Compound	Symmetry	Theory	Lattice thermal conductivity along a at 300 K by the Boltzmann equation in r2SCAN [W/(m K)]	Lattice thermal conductivity along b at 300 K by the Boltzmann equation in r2SCAN [W/(m K)]	Lattice thermal conductivity along c at 300 K by the Boltzmann equation in r2SCAN [W/(m K)]	Free path beyond which half of the heat is carried at 300 K by the Boltzmann equation in r2SCAN [nm]	Mean lattice thermal conductivity with one isotope of each element at 300 K by the Boltzmann equation in r2SCAN [W/(m K)]	Share of the heat-carrying phonons' scattering that is by four-phonon collisions at 300 K by the Boltzmann equation in r2SCAN [%]
tetradymite-type Sb2Te2Se	R-3m, #166	r2SCAN+rVV10	2.55	2.55	0.68	21.4	1.93	9.6